Calculated properties

Compound  Symmetry  Theory  Remark  Ionization potential [eV]
(100)-oriented perovskite HoGaO3 surface  -  r²SCAN  4f levels left out  6.49
(100)-oriented monoclinic MoB2O6 surface  C2  r²SCAN  -  8.60
(110)-oriented tetragonal TiTa2O6 surface  P42/mnm  r²SCAN  -  4.08
(10-1)-oriented monoclinic CaBi2O4 surface  C2/c  r²SCAN  -  5.18